Computed values

BaPt6B4 in #164 was studied in r²SCAN, for the best-conducting or the mean polarisation, where its energy of the lowest plasmon for the best-conducting or the mean polarisation equals 14.91 eV.
Within r2SCAN meta-GGA, CsSnAsF6 in #160 is found to have a formation energy of -2.48 eV per atom.